glassy Na₂Si₂O₅, reaction Si-O + H2O → Si-OH + H-O of one molecule with one Si-O bond, at one 1.57 Å bond picked for a low transition state, with the attacked Si bonded to 4 O, and the leaving O to 1 Si and 3 Na at angles of 119°, 119° and 120° to the bond, at the transition state by r²SCAN+rVV10 (remark: a learned potential made the glass; other bonds change too; the attacked bond doesn't fully break) -> QTAIM charge of the attacked Si center 3.25 e, net Bader charge on the departing O -1.52 e, Bader effective charge of the O atom originating from the molecule -1.37 e, Bader effective charge of the H atom that undergoes transfer 0.65 e
the reaction MoF2* → MoF* + F* on Mo(110) precovered with 6.2 O per nm², 1.12 nm² cell by rev-vdW-DF2 (remark: this method missed its lab check on clean surfaces' barriers; the layer rearranges into a higher form than its reference, and a lower one may exist) -> forward barrier E_a,fwd, referenced to the adsorbed reactant 0.49 eV, reverse reaction barrier with respect to separately adsorbed products 0.46 eV, coverage-induced shift of the transition-state energy from its clean-surface value, both relative to the gas phase 0.53 eV
amorphous In-Zn-O with In:Zn = 1:1, O atom (bonded to 2 In and 2 Zn; 3.13 Å from the defect) at interstitial H (charge -1; as a hydroxyl; nearest metals Zn at 2.5 Å, Zn at 2.5 Å, Zn at 2.6 Å, In at 2.6 Å and In at 2.6 Å) by r²SCAN (remark: such values missed their lab check; a learned potential made the glass; metals trap two of the electrons, and in HSE06 such forms are almost never as stable as charge +1) -> nuclear quadrupole coupling constant C_Q of ¹⁷O -2.71 MHz, η_Q 0.76
ScAl₇N₈ [Cm], nickel dopant on a scandium site, an ordered alloy by HSE (remark: less sure for a partly filled d or f shell; the host's gap may be too narrow; this method missed its lab check) -> (0/+) charge transition level above the VBM 0.47 eV, (0/+) charge transition level below the CBM 4.91 eV, (-/0) charge transition level above the VBM 2.47 eV, (-/0) charge transition level below the CBM 2.91 eV, (2-/-) charge transition level above the VBM 4.93 eV, (2-/-) charge transition level below the CBM 0.45 eV
elementary step CHCCHCHC* → CCHCHC* + CH* on Al-terminated γ-phase TiAl(110) by rev-vdW-DF2 (remark: this method missed its lab check) -> forward barrier E_a,fwd, referenced to the adsorbed reactant 0.48 eV
loss of one H atom from adsorbed CH₃CNHCH₂ to the Ru(0001) surface, leaving CH₃CNHCH* and H* by RPBE//rev-vdW-DF2 -> forward barrier E_a,fwd, referenced to the adsorbed reactant 0.24 eV
cubic gallium(III) arsenide, nitrogen dopant on an arsenic site paired with a silicon dopant on a gallium site, charge -1 by r²SCAN -> average net Bader charge of 2 arsenic atoms at a distance of 4.2 Å from the defect centre -0.67 e, average net Bader charge of 2 arsenic atoms at a distance of 4.4 Å from the defect centre -0.67 e, average net Bader charge of 2 gallium atoms at a distance of 4.8 Å from the defect centre 0.66 e, Ga Bader charge (one atom, 4.9 Å from the defect center) 0.64 e
diamond cubic elemental silicon, substitutional nitrogen impurity paired with carbon at an interstitial site, in its lowest form at each charge by DD-r²SCAN -> minimum principal component of the elastic dipole tensor, charge state +1, Fermi level at the valence band maximum (positive for expansion) -23.0 eV, middle principal elastic dipole moment at charge +1, Fermi level at VBM (sign convention: positive expands the crystal) -10.5 eV, P_1 in the +1 charge state for E_F = E_v (elastic dipole principal values ordered P_1 ≥ P_2 ≥ P_3, positive for dilatation of the crystal) -0.1 eV